Simulation summary

crystal; space group; case; functional; result
hexagonal ScCoGe (scandium cobalt germanide); P6̄2m; (101̄0) slab, 16.5 Å slab; DFT (r2SCAN); work function 3.59 eV
trigonal Be₄CdZn₃Te₈ (beryllium cadmium zinc telluride); P3m1; -; hybrid DFT (HSE06); "calculated widest gap near the Fermi level 2.149 eV; calculated gap between filled and empty levels 2.149 eV"